Simulation summary

Crystal & Space group & Functional & Remark & Result \\
\hline
Pd2Cu2As & C2/c & r²SCAN & - & mean Bader effective charge Q$_B$ of Pd -0.19 e; mean Bader effective charge Q$_B$ of Cu 0.21 e; mean Bader effective charge Q$_B$ of As -0.04 e \\
Na$_3$OsO$_5$ & P3$_1$21, #152 & r²SCAN & - & ΔE$_f$ -1.6 eV/atom \\
Sr$_3$Ca$_4$Sn$_3$N$_2$ & Cmmm, #65 & r²SCAN & metallic, and in good metals electrons carry most of the heat & bulk modulus divided by modulus of rigidity 1.27; longitudinal elastic wave velocity (v$_l$) 4.74 km s⁻¹; shear wave velocity 2.94 km s⁻¹; average acoustic velocity 3.24 km s⁻¹; θ$_D$ 325 K; glass limit of κ$_{lat}$ 0.67 W/(m·K) \\
NaLi$_3$NiTeO$_6$ & C2, #5 & HSE & - & calculated min. direct gap 4.40 eV; calculated electronic band gap E$_g$ with SOC included 4.33 eV \\
BaMgIn & Pnma, #62 & r²SCAN & - & real part ε$_1$ of the complex permittivity for 633 nm light -3.5; imaginary dielectric function ε$_2$(633 nm) 15 \\
Zr6PdAl2 & P-62m & r²SCAN & - & avg. Im ε$_{inter}$ for λ from 800 to 2500 nm 27 \\
Na$_4$Cd$_3$Se$_5$ & Pnma, #62 & r²SCAN+rVV10 & - & shortest Cd–Se distance 2.62 Å; shortest Na–Se distance 2.82 Å \\
BiCuIO$_6$ & C2/c, #15 & HSE & - & magnitude of the largest Cu magnetic moment within atomic spheres 0.77 μB \\